DFT results

Task: estimate the r2SCAN result for aluminum antimonide (AlSb) (F4̄3m, no. 216) (sheared along [1̄1̄2] on (111), cell otherwise free to relax).
Answer: length of the most stretched Al–Sb bond at 0% shear strain 2.674 Å, length of the most stretched Al–Sb bond at 1.4% shear strain 2.674 Å, length of the most stretched Al–Sb bond at 3.5% shear strain 2.675 Å, length of the most stretched Al–Sb bond at 7% shear strain 2.679 Å, length of the most stretched Al–Sb bond at 10.5% shear strain 2.687 Å and length of the most stretched Al–Sb bond at 14% shear strain 2.698 Å